Computed values

α-In2Se3-type Al2SeTe2 monolayer ordered Te-Al-Se-Al-Te upward, AbCaB stacking (octahedral metals, centred middle anion), cell fixed to the polar form by r²SCAN (remark: not checked against measurements) => total energy referenced to the polar state 668.22 meV per 5-atom cell
AlGaSSe2 in a single α-In2Se3-type layer with bottom-up stacking Se, Al, S, Ga, Se, the polar form is the one with its fourfold metal below, in a form with sixfold metals and the middle anion off-centre, on the polar form's lattice by DFT-LDA (remark: not checked against measurements) => total energy referenced to the polar state -3.16 meV per 5-atom cell